Relaxed structures from a DFT study of interstitial H near the interface of SiO2 on GaN(1-100)

They can include metastable forms and reference structures, such as a clean host or a free molecule. Learned potentials proposed many of the starting structures, and made any amorphous part.

A periodic cell (Ga80H5N80O70Si35, net moment 1 μB), relaxed in r2SCAN:
270
Lattice="12.7344 0 0 0 10.3688 0 -0.7418 0.9081 25.2844" pbc="T T T"
N 10.899 4.708 0.415
Ga 10.911 2.735 0.597
N 4.578 4.845 0.627
Ga 1.398 8.049 0.606
N 1.468 10.039 0.602
Ga 1.411 2.8 0.69
N 7.717 4.616 0.7
N 1.401 4.753 0.67
Ga 10.937 7.942 0.655
Ga 7.746 8.021 0.695
N 10.855 9.896 0.653
Ga 4.599 2.887 0.804
Ga 4.556 8.064 0.803
N 4.628 10.018 0.83
Ga 7.738 2.704 0.95
N 7.704 9.99 0.906
Ga 12.526 0.242 1.501
Ga 9.343 5.367 1.548
Ga 12.487 5.428 1.472
N 12.517 2.192 1.576
Ga 2.974 5.484 1.596
N 9.348 7.315 1.629
N 12.555 7.38 1.588
Ga 9.352 0.215 1.73
Ga 2.991 0.286 1.696
N 2.989 2.236 1.686
N 9.412 2.16 1.729
Ga 6.174 5.43 1.654
N 2.925 7.426 1.672
N 6.166 7.374 1.684
Ga 6.154 0.27 1.841
N 6.118 2.209 1.836
N 12.512 4.788 3.35
Ga 12.518 2.825 3.418
N 2.979 4.812 3.435
N 9.355 4.776 3.42
Ga 12.539 8.009 3.425
N 12.534 9.973 3.378
Ga 9.38 2.824 3.525
Ga 2.975 2.857 3.506
N 6.161 4.804 3.495
Ga 2.949 8.028 3.501
Ga 6.167 8.001 3.524
Ga 9.358 7.972 3.468
N 9.359 9.93 3.53
N 2.974 9.985 3.503
Ga 6.157 2.854 3.611
N 6.158 9.95 3.614
Ga 1.36 5.43 4.34
Ga 10.953 5.42 4.349
Ga 10.97 0.223 4.387
Ga 1.359 0.251 4.375
N 1.364 2.207 4.38
N 10.97 2.18 4.415
Ga 4.555 5.444 4.402
Ga 7.777 5.423 4.394
N 1.364 7.381 4.41
N 4.548 7.389 4.423
N 7.77 7.367 4.422
N 10.965 7.369 4.39
Ga 4.549 0.249 4.462
Ga 7.779 0.228 4.46
N 4.545 2.203 4.46
N 7.783 2.188 4.451
Ga 1.371 2.835 6.219
Ga 10.95 2.828 6.241
N 1.373 4.791 6.191
N 4.569 4.795 6.24
N 7.772 4.783 6.234
N 10.946 4.784 6.201
Ga 1.382 8.018 6.245
Ga 10.964 8.006 6.235
N 1.374 9.974 6.216
N 10.958 9.96 6.23
Ga 4.562 2.842 6.276
Ga 7.777 2.829 6.276
Ga 4.556 8.018 6.265
Ga 7.768 8.008 6.261
N 4.558 9.968 6.279
N 7.771 9.96 6.284
N 2.958 2.195 7.146
Ga -0.207 5.424 7.147
Ga 2.96 5.432 7.137
N -0.205 2.189 7.157
N 6.172 2.194 7.167
N 9.367 2.188 7.188
Ga 6.175 5.426 7.154
Ga 9.367 5.417 7.159
N -0.185 7.376 7.194
N 2.962 7.384 7.197
N 6.156 7.376 7.165
N 9.374 7.369 7.157
Ga -0.201 10.603 7.166
Ga 2.956 10.61 7.161
Ga 6.164 10.606 7.171
Ga 9.373 10.601 7.171
Ga -0.214 2.829 8.984
Ga 2.969 2.837 8.968
Ga 6.179 2.836 8.996
Ga 9.354 2.826 9.029
N -0.208 4.785 8.989
N 2.966 4.794 8.97
N 6.183 4.789 8.994
N 9.364 4.778 9.003
Ga -0.159 8.014 9.044
Ga 6.15 8.015 9.003
Ga 9.382 8.005 8.991
N -0.201 9.963 9.003
N 2.965 9.969 8.987
N 6.162 9.964 8.996
N 9.364 9.961 9.005
Ga 2.968 8.024 9.053
N 1.381 2.176 9.863
N 4.574 2.187 9.865
N 10.947 2.183 9.942
Ga 4.57 5.439 9.874
Ga 7.78 5.402 9.946
Ga 1.381 5.452 9.907
N 7.766 7.357 9.857
N 10.981 7.361 9.923
Ga 1.39 10.581 9.934
Ga 4.559 10.596 9.903
Ga 7.756 10.611 9.9
Ga 10.949 10.595 9.938
N 7.75 2.196 9.954
Ga 10.945 5.406 9.955
N 4.56 7.389 9.977
N 1.416 7.396 10.074
Ga 1.389 2.87 11.64
Ga 4.561 2.851 11.664
N 1.376 4.832 11.718
N 4.573 4.807 11.679
Ga 7.765 8.038 11.657
N 4.54 9.963 11.718
N 7.742 9.972 11.716
Ga 7.724 2.819 11.813
Ga 10.957 2.827 11.778
N 7.787 4.752 11.8
N 10.935 4.764 11.799
Ga 4.584 8.029 11.838
Ga 10.998 8.001 11.756
N 1.4 9.932 11.754
N 10.945 9.943 11.776
Ga 1.432 8.013 12.008
N 9.357 7.248 12.344
N 2.961 2.229 12.523
N -0.146 2.142 12.622
N 9.351 2.144 12.633
N 6.255 7.339 12.618
N 6.095 2.147 12.725
Ga -0.201 5.361 12.748
Ga 2.996 5.415 12.655
Ga 6.16 5.38 12.655
Ga -0.176 10.55 12.701
Ga 2.973 10.617 12.716
Ga 6.133 10.562 12.666
Ga 9.329 10.565 12.678
Ga 9.361 5.379 12.82
N -0.219 7.32 12.887
N 3.116 7.375 13.097
H 9.374 2.414 13.62
Si 2.904 2.864 14.167
O 5.993 4.422 14.191
O 2.897 4.452 14.159
Si 6.374 8.007 14.248
O 6.027 9.567 14.188
H 2.894 10.285 14.191
Si 0.046 2.76 14.254
Si 5.765 2.847 14.33
O -0.175 4.343 14.26
O -0.141 9.621 14.28
Si 12.086 8.111 14.441
O 9.055 10.15 14.41
O 10.463 7.965 14.532
O 9.499 5.039 14.599
O 1.518 2.302 14.793
O 4.284 2.356 14.827
Si 3.639 7.499 14.875
O 7.856 7.761 14.851
O 5.222 7.103 14.955
O 11.652 1.931 15.065
Si 9.154 8.736 15.156
O 6.691 2.177 15.436
O 3.672 8.93 15.681
O 2.805 6.481 15.811
O -0.12 7.357 15.762
Si 9.388 4.731 16.171
O 7.929 4.159 16.533
Si 11.367 2.296 16.61
O 10.408 3.565 16.633
H 9.291 8.882 16.602
Si 7.276 2.73 16.83
O 8.22 1.485 17.175
O 9.649 5.931 17.23
O 0.04 2.695 17.279
Si 3.878 9.165 17.287
O 10.752 1.041 17.421
Si 2.725 6.426 17.444
Si 0.017 7.612 17.366
O 0.411 9.175 17.51
O 2.793 10.308 17.676
O 1.172 6.59 17.867
O 3.576 7.709 17.955
O 5.281 9.607 17.994
O 6.29 3.004 18.063
O 3.347 5.1 18.124
Si 9.342 1.098 18.224
O 11.444 7.383 18.272
Si 1.422 9.978 18.474
Si 10.094 6.574 18.646
Si 0.42 2.485 18.834
O 9.017 10.055 18.864
O 0.783 0.939 19.088
O 1.63 3.442 19.159
O 8.889 7.524 19.153
O 9.395 2.273 19.338
Si 3.082 4.039 19.332
O 4.144 2.835 19.366
Si 5.727 2.585 19.508
Si 5.607 9.866 19.59
O 1.794 8.97 19.658
O 6.032 1.038 19.805
O 11.935 2.929 19.773
O 10.413 5.61 19.932
Si 8.523 8.912 19.875
O 6.908 9.002 20.072
Si 10.577 2.4 20.443
O 4.269 9.603 20.49
O 6.376 3.428 20.74
O 3.126 4.705 20.793
Si 2.89 8.788 20.816
O 3.322 7.257 20.906
O 10.85 0.908 20.965
O 8.158 5.338 21.166
O 5.48 5.84 21.218
O 9.4 9.081 21.247
Si 9.758 5.09 21.331
O 10.085 3.509 21.502
Si 6.681 4.796 21.544
Si 3.882 5.907 21.521
O 12.046 8.993 21.777
Si 10.694 9.906 21.806
O 2.047 9.169 22.129
O 10.355 5.779 22.705
Si 0.573 9.303 22.788
O 3.484 5.808 23.1
O 0.312 10.891 23.114
O 6.683 4.68 23.168
O 10.534 10.422 23.324
O 2.634 0.895 23.847
O 8.218 11.053 23.826
O 8.272 6.6 23.94
O 5.435 11.082 23.89
Si 9.878 6.472 24.103
O 5.634 6.829 24.131
O 0.549 8.44 24.152
Si 9.751 1.041 24.294
Si 1.1 1.297 24.263
Si 6.898 5.855 24.252
O 10.101 2.606 24.367
O 0.796 2.862 24.369
Si 4.041 6.633 24.364
O 10.437 7.934 24.37
Si 6.867 1.179 24.549
Si 4.035 1.309 24.504
O 4.081 2.905 24.545
O 3.479 8.115 24.515
H 7.059 8.732 24.471
O 6.964 2.752 24.668
H 0.691 5.998 24.988

A periodic cell (Ga80H5N80O70Si35, charge -1), relaxed in r2SCAN:
270
Lattice="12.7344 0 0 0 10.3688 0 -0.7418 0.9081 25.2844" pbc="T T T"
N 10.902 4.715 0.41
Ga 10.913 2.741 0.598
N 4.58 4.849 0.624
Ga 1.398 8.052 0.598
N 1.469 10.044 0.595
Ga 1.411 2.803 0.694
N 7.72 4.617 0.697
N 1.403 4.755 0.668
Ga 10.938 7.949 0.665
Ga 7.746 8.023 0.695
N 10.855 9.901 0.657
Ga 4.601 2.89 0.806
Ga 4.558 8.067 0.805
N 4.63 10.022 0.826
N 7.706 9.993 0.903
Ga 7.74 2.706 0.951
Ga 12.527 0.244 1.504
Ga 12.489 5.43 1.475
N 12.518 2.194 1.574
Ga 9.346 5.368 1.551
Ga 2.974 5.485 1.597
N 9.347 7.316 1.626
N 12.559 7.382 1.584
Ga 9.352 0.218 1.734
Ga 2.992 0.287 1.695
N 2.99 2.238 1.683
N 9.413 2.163 1.727
Ga 6.177 5.431 1.658
N 2.925 7.427 1.662
N 6.167 7.374 1.68
Ga 6.156 0.271 1.842
N 6.119 2.211 1.833
N 12.51 4.784 3.345
Ga 12.516 2.822 3.422
N 2.977 4.808 3.429
N 9.355 4.772 3.416
Ga 12.539 8.005 3.426
N 12.534 9.97 3.372
Ga 9.379 2.82 3.529
Ga 2.973 2.853 3.509
N 6.159 4.799 3.491
Ga 2.947 8.024 3.497
Ga 6.166 7.997 3.525
Ga 9.356 7.968 3.471
N 9.357 9.926 3.527
N 2.971 9.981 3.495
Ga 6.156 2.85 3.614
N 6.156 9.946 3.608
Ga 1.357 5.423 4.343
Ga 1.357 0.245 4.375
Ga 10.969 0.216 4.39
N 1.363 2.201 4.377
N 7.782 2.18 4.447
N 10.969 2.173 4.411
Ga 4.553 5.438 4.405
Ga 7.775 5.416 4.398
Ga 10.952 5.413 4.354
N 1.364 7.374 4.399
N 4.543 7.382 4.41
N 7.768 7.359 4.414
N 10.965 7.363 4.38
Ga 4.546 0.243 4.46
Ga 7.777 0.221 4.464
N 4.543 2.197 4.456
Ga 1.364 2.823 6.226
Ga 10.945 2.814 6.247
N 1.368 4.777 6.185
N 4.563 4.782 6.233
N 7.768 4.769 6.229
N 10.942 4.769 6.196
Ga 1.377 8.006 6.242
Ga 10.962 7.991 6.237
N 10.956 9.946 6.22
N 1.369 9.962 6.206
Ga 4.559 2.83 6.281
Ga 7.775 2.816 6.281
Ga 4.548 8.005 6.26
Ga 7.764 7.993 6.263
N 7.766 9.945 6.275
N 4.551 9.956 6.266
N 2.954 2.18 7.143
Ga 2.954 5.416 7.139
N 6.144 7.359 7.142
N 9.372 7.35 7.141
N -0.21 2.173 7.157
N 6.167 2.178 7.161
N 9.363 2.169 7.183
Ga 6.171 5.41 7.158
Ga 9.363 5.401 7.167
Ga 12.522 5.408 7.156
N -0.184 7.359 7.179
N 2.956 7.368 7.186
Ga -0.206 10.587 7.169
Ga 2.951 10.594 7.158
Ga 6.159 10.59 7.169
Ga 9.371 10.58 7.175
Ga -0.229 2.806 8.997
Ga 2.961 2.816 8.974
Ga 6.178 2.812 9.003
Ga 9.35 2.802 9.037
N -0.215 4.76 8.986
N 2.955 4.771 8.964
N 6.173 4.762 8.985
N 9.36 4.75 8.997
Ga -0.168 7.993 9.042
Ga 6.144 7.993 8.992
Ga 9.378 7.968 8.996
N -0.206 9.943 8.991
N 2.957 9.947 8.973
N 6.152 9.944 8.979
N 9.361 9.929 8.99
Ga 2.956 8.001 9.051
N 7.741 7.322 9.806
N 1.373 2.153 9.864
N 4.567 2.16 9.861
N 10.936 2.154 9.948
Ga 1.368 5.427 9.913
Ga 4.563 5.413 9.871
N 10.991 7.329 9.893
Ga 1.381 10.555 9.927
Ga 4.553 10.569 9.892
Ga 7.759 10.579 9.9
N 7.747 2.167 9.95
Ga 7.776 5.378 9.952
Ga 10.934 5.382 9.973
N 4.548 7.362 9.955
Ga 10.933 10.563 9.952
N 1.409 7.371 10.067
Ga 1.372 2.845 11.647
Ga 7.819 7.973 11.634
Ga 4.557 2.824 11.663
N 1.363 4.807 11.723
N 4.56 4.778 11.673
N 1.4 9.902 11.737
N 4.521 9.928 11.702
N 7.723 9.928 11.681
Ga 7.747 2.765 11.83
Ga 10.916 2.77 11.807
N 7.782 4.702 11.793
N 10.92 4.713 11.804
Ga 4.581 7.993 11.819
Ga 10.925 7.953 11.756
N 10.944 9.907 11.757
Ga 1.4 7.983 12.011
N 9.342 7.298 12.422
N 2.954 2.2 12.521
N -0.156 2.105 12.631
Ga 6.163 5.346 12.638
N 6.244 7.305 12.577
Ga 6.131 10.52 12.611
N 9.334 2.018 12.681
N 6.089 2.108 12.722
Ga 2.986 5.386 12.658
Ga -0.194 10.51 12.667
Ga 2.962 10.584 12.703
Ga -0.232 5.334 12.757
Ga 9.348 5.475 12.787
Ga 9.299 10.358 12.826
N -0.241 7.293 12.901
N 3.116 7.346 13.1
H 9.36 2.377 13.637
Si 2.904 2.827 14.166
O 2.899 4.415 14.162
O 5.972 4.386 14.179
Si 6.398 7.978 14.195
O 6.083 9.556 14.165
H 2.902 10.255 14.18
Si 0.046 2.722 14.257
Si 5.762 2.811 14.319
O -0.165 4.305 14.265
O -0.075 9.609 14.258
Si 12.134 8.108 14.466
O 9.495 5.031 14.571
Si 9.148 8.834 14.716
O 1.521 2.265 14.8
O 4.285 2.317 14.831
O 7.881 7.753 14.777
O 10.559 8.04 14.82
O 5.251 7.094 14.937
Si 3.666 7.474 14.861
O 11.655 1.918 15.105
O 6.703 2.178 15.451
O 0.044 7.33 15.732
O 3.7 8.909 15.673
O 2.87 6.45 15.827
Si 9.371 4.775 16.139
O 9.029 9.637 16.131
H 8.25 10.196 16.22
O 7.896 4.229 16.519
Si 11.368 2.36 16.628
O 10.366 3.59 16.622
Si 7.263 2.802 16.831
O 8.233 1.587 17.225
O 9.639 5.953 17.224
O 0.034 2.81 17.287
Si 0.083 7.596 17.335
Si 3.915 9.161 17.27
O 10.794 1.135 17.513
Si 2.782 6.423 17.454
O 0.451 9.168 17.491
O 2.834 10.31 17.655
O 1.235 6.593 17.892
O 3.626 7.714 17.963
O 5.316 9.62 17.981
O 6.26 3.053 18.059
O 3.408 5.103 18.148
O 11.499 7.359 18.223
Si 9.365 1.177 18.268
Si 1.451 9.995 18.438
Si 10.121 6.611 18.61
Si 0.435 2.521 18.821
O 8.999 10.164 18.939
O 0.803 0.968 19.016
O 8.949 7.597 19.125
O 1.656 3.459 19.161
Si 3.107 4.048 19.348
O 9.411 2.358 19.379
O 4.153 2.83 19.415
Si 5.742 2.601 19.511
Si 5.635 9.879 19.578
O 1.818 9.013 19.651
O 6.067 1.053 19.786
O 11.98 2.941 19.81
O 10.423 5.656 19.917
Si 8.546 8.955 19.878
O 6.925 9.007 20.072
Si 10.605 2.446 20.471
O 4.295 9.625 20.48
O 6.404 3.442 20.738
O 3.134 4.725 20.805
Si 2.912 8.815 20.804
O 3.344 7.282 20.904
O 10.847 0.946 20.993
O 8.173 5.365 21.161
O 5.494 5.852 21.22
Si 9.78 5.137 21.319
O 9.414 9.097 21.261
O 10.134 3.566 21.527
Si 6.702 4.812 21.54
Si 3.895 5.929 21.52
O 12.06 9.02 21.766
Si 10.704 9.93 21.812
O 2.064 9.189 22.119
O 10.367 5.834 22.694
Si 0.588 9.322 22.776
O 3.489 5.826 23.097
O 0.325 10.91 23.102
O 6.704 4.688 23.163
O 10.55 10.428 23.337
O 2.639 0.905 23.846
O 8.224 11.058 23.824
O 8.276 6.613 23.942
O 5.439 11.089 23.886
Si 9.884 6.492 24.103
O 5.64 6.83 24.127
O 0.561 8.457 24.138
Si 9.756 1.045 24.3
Si 1.105 1.308 24.262
Si 6.907 5.86 24.253
O 10.103 2.61 24.368
O 0.801 2.872 24.368
Si 4.048 6.642 24.365
O 10.44 7.952 24.376
Si 6.873 1.183 24.548
Si 4.041 1.315 24.504
O 4.087 2.911 24.544
O 3.491 8.125 24.511
H 7.054 8.741 24.47
O 6.966 2.756 24.666
H 0.692 5.997 24.985

A periodic cell (Ga80H5N80O70Si35, charge +1), relaxed in HSE06:
270
Lattice="12.7344 0 0 0 10.3688 0 -0.7418 0.9081 25.2844" pbc="T T T"
N 10.884 4.682 0.432
Ga 10.9 2.708 0.6
N 4.564 4.824 0.634
Ga 1.388 8.032 0.61
N 1.456 10.023 0.611
Ga 1.398 2.781 0.696
N 7.702 4.596 0.704
N 1.388 4.733 0.681
Ga 10.927 7.917 0.662
Ga 7.731 8.004 0.704
N 10.845 9.871 0.66
Ga 4.586 2.866 0.809
Ga 4.545 8.044 0.811
N 4.614 9.999 0.837
Ga 7.724 2.683 0.947
N 7.69 9.974 0.913
Ga 12.514 0.224 1.503
Ga 9.328 5.347 1.55
Ga 12.476 5.41 1.477
N 12.505 2.173 1.584
Ga 2.961 5.467 1.6
N 9.336 7.296 1.635
N 12.546 7.362 1.597
Ga 9.34 0.197 1.728
Ga 2.98 0.269 1.697
N 9.397 2.141 1.732
N 2.975 2.22 1.694
Ga 6.16 5.412 1.654
N 2.913 7.409 1.681
N 6.152 7.356 1.695
Ga 6.14 0.255 1.842
N 6.106 2.193 1.841
Ga 12.507 2.811 3.42
N 2.967 4.799 3.444
N 9.344 4.762 3.427
N 12.502 4.774 3.36
Ga 12.529 7.995 3.428
N 12.525 9.96 3.385
Ga 2.963 2.843 3.509
Ga 9.369 2.809 3.523
N 6.148 4.791 3.501
Ga 2.937 8.013 3.506
Ga 6.154 7.987 3.528
Ga 9.347 7.958 3.469
N 9.348 9.917 3.534
N 2.962 9.971 3.509
Ga 6.146 2.841 3.611
N 6.145 9.937 3.618
Ga 1.348 5.418 4.343
Ga 10.943 5.408 4.348
Ga 1.35 0.239 4.374
Ga 10.96 0.212 4.383
N 1.353 2.196 4.39
N 10.959 2.17 4.42
Ga 4.543 5.432 4.403
Ga 7.765 5.411 4.391
N 1.352 7.37 4.423
N 4.535 7.378 4.433
N 7.76 7.355 4.428
N 10.955 7.358 4.397
Ga 4.537 0.237 4.46
Ga 7.767 0.217 4.455
N 4.534 2.192 4.467
N 7.772 2.177 4.455
Ga 1.362 2.828 6.221
Ga 10.942 2.822 6.238
N 1.362 4.784 6.203
N 4.556 4.789 6.248
N 7.762 4.778 6.24
N 10.939 4.779 6.209
Ga 10.956 8 6.234
N 1.368 9.966 6.224
N 10.951 9.955 6.233
Ga 4.552 2.835 6.275
Ga 7.767 2.824 6.272
Ga 1.37 8.01 6.252
Ga 4.545 8.01 6.268
Ga 7.758 8.002 6.257
N 4.545 9.961 6.284
N 7.759 9.954 6.285
Ga 2.949 5.426 7.14
Ga 6.164 5.422 7.147
Ga 12.518 5.42 7.149
N 2.949 2.19 7.157
N 6.163 2.19 7.171
N 9.359 2.187 7.192
N 12.52 2.186 7.17
Ga 9.358 5.414 7.151
N -0.199 7.373 7.215
N 2.95 7.378 7.212
N 6.148 7.373 7.174
N 9.366 7.367 7.164
Ga -0.206 10.6 7.156
Ga 2.948 10.604 7.161
Ga 6.151 10.601 7.162
Ga 9.363 10.599 7.155
Ga -0.219 2.833 8.986
Ga 2.966 2.835 8.97
Ga 6.169 2.839 8.989
Ga 9.348 2.833 9.02
N -0.218 4.79 9.006
N 2.953 4.793 8.984
N 6.171 4.792 8.994
N 9.36 4.783 9.004
Ga 6.145 8.014 9.002
Ga 9.37 8.012 8.983
N -0.202 9.963 9.003
N 2.96 9.965 9
N 6.148 9.964 8.994
N 9.356 9.969 8.998
Ga -0.178 8.013 9.056
Ga 2.961 8.019 9.056
N 1.374 2.176 9.879
N 4.571 2.186 9.874
Ga 4.562 5.44 9.872
Ga 7.769 5.408 9.924
Ga 1.371 5.451 9.913
N 7.768 7.362 9.866
Ga 1.389 10.58 9.925
Ga 4.555 10.595 9.907
Ga 7.74 10.626 9.873
Ga 10.943 10.612 9.894
N 7.747 2.211 9.954
N 10.94 2.202 9.961
Ga 10.932 5.411 9.952
N 4.553 7.391 9.987
N 10.957 7.367 9.962
N 1.402 7.397 10.096
Ga 1.403 2.881 11.643
Ga 7.77 8.042 11.642
Ga 4.572 2.852 11.665
N 1.361 4.84 11.74
N 4.569 4.807 11.679
N 4.532 9.964 11.735
N 7.729 9.986 11.682
N 10.952 9.954 11.733
Ga 7.723 2.841 11.804
Ga 10.941 2.862 11.787
N 7.788 4.783 11.786
N 10.908 4.809 11.825
Ga 4.585 8.028 11.842
Ga 10.944 8.005 11.767
N 1.393 9.921 11.775
Ga 1.444 7.995 12.008
N 2.97 2.234 12.533
N -0.145 2.151 12.633
Ga 6.155 5.387 12.647
N 6.256 7.345 12.615
Ga -0.194 10.585 12.571
Ga 9.317 10.595 12.595
N 6.111 2.15 12.723
N 9.347 2.157 12.655
Ga 3.003 5.414 12.655
N 9.322 7.437 12.657
Ga 2.98 10.625 12.728
Ga 6.137 10.559 12.664
Ga -0.211 5.343 12.768
Ga 9.32 5.452 12.805
N -0.24 7.34 12.943
N 3.103 7.37 13.107
H 9.35 2.429 13.639
Si 2.945 2.877 14.172
O 6.006 4.424 14.175
O 2.902 4.459 14.16
O 6.094 9.555 14.186
O 9.246 9.781 14.198
H 2.845 10.286 14.207
Si 0.092 2.736 14.272
Si 5.799 2.854 14.328
O -0.23 4.297 14.278
Si 6.366 7.985 14.256
Si 9.208 8.186 14.258
O -0.285 9.595 14.325
Si 12.115 7.938 14.546
O 9.322 5.154 14.599
O 1.566 2.318 14.814
O 4.319 2.363 14.823
O 5.215 7.084 14.942
Si 3.64 7.477 14.893
O 7.821 7.65 14.904
O 10.582 7.734 14.979
H 12.23 10.223 15.039
O 11.845 1.754 15.121
O 6.737 2.199 15.432
O 3.686 8.915 15.675
O 0.164 7.331 15.783
O 2.861 6.447 15.854
Si 9.291 4.693 16.135
O 10.198 3.358 16.224
Si 11.272 2.25 16.563
O 7.842 4.196 16.625
Si 7.217 2.741 16.877
O 10.677 0.937 17.271
O 8.143 1.506 17.283
O 9.77 5.723 17.281
Si 3.909 9.171 17.281
O -0.253 2.879 17.398
Si 0.124 7.553 17.418
Si 2.823 6.408 17.489
O 0.436 9.139 17.525
O 2.804 10.306 17.625
O 1.278 6.565 17.953
O 3.637 7.722 17.962
O 5.296 9.633 17.99
O 6.159 2.974 18.054
Si 9.352 1.073 18.206
O 3.468 5.1 18.169
O 11.507 7.281 18.221
Si 1.446 10.003 18.447
Si 10.148 6.503 18.643
Si 0.386 2.545 18.845
O 0.75 0.983 18.921
O 9.047 10.048 18.872
O 1.662 3.458 18.973
O 8.955 7.508 19.061
O 9.611 2.294 19.232
Si 3.086 4.035 19.346
Si 5.704 2.56 19.542
O 4.118 2.815 19.494
Si 5.638 9.846 19.591
O 1.831 9.057 19.668
O 6.046 1.019 19.828
Si 8.561 8.867 19.838
O 12.083 2.91 20.006
O 10.433 5.607 19.975
O 6.944 8.964 20.021
Si 10.639 2.387 20.484
O 4.312 9.569 20.5
O 6.419 3.407 20.727
O 3.011 4.721 20.795
Si 2.911 8.796 20.83
O 3.307 7.254 20.905
O 10.808 0.879 20.986
O 8.139 5.349 21.157
O 5.421 5.765 21.212
O 9.425 9.014 21.216
Si 9.733 5.072 21.348
O 10.028 3.482 21.489
Si 6.67 4.78 21.541
Si 3.828 5.888 21.524
O 12.055 8.981 21.78
Si 10.686 9.867 21.814
O 2.052 9.167 22.132
O 10.326 5.733 22.732
Si 0.577 9.292 22.795
O 3.451 5.8 23.105
O 0.3 10.874 23.125
O 6.694 4.672 23.162
O 10.504 10.375 23.329
O 8.203 11.03 23.839
O 2.619 0.88 23.86
O 5.42 11.062 23.901
O 8.261 6.592 23.966
Si 9.865 6.442 24.124
O 5.615 6.796 24.13
O 0.555 8.431 24.154
Si 9.737 1.009 24.299
Si 1.087 1.281 24.273
Si 6.889 5.839 24.257
O 10.095 2.568 24.376
O 0.782 2.841 24.38
Si 4.025 6.61 24.37
O 10.44 7.894 24.39
Si 4.022 1.289 24.512
O 3.472 8.089 24.531
H 7.025 8.712 24.475
Si 6.852 1.159 24.555
O 4.067 2.882 24.555
O 6.946 2.731 24.668
H 0.678 5.974 24.999
